Simulation summary

| crystal | space group | functional | density [g/cm^3] | decomposition energy ΔEd (compound minus competing phases) [meV per atom] | cohesive energy Ec [eV atom⁻¹] | total density of states (TDOS) at EF [per eV per atom] | observed |
|---|---|---|---|---|---|---|---|
| Mo3Pd13 | Amm2, no. 38 | r²SCAN | 11.63 | 37 | 4.44 | 0.72 | - |
| ε-FeSi | P213 | r²SCAN | 6.35 | -18 | 4.94 | 0.33 | density = 6.1 g/cm³ (cubic, 298 K) |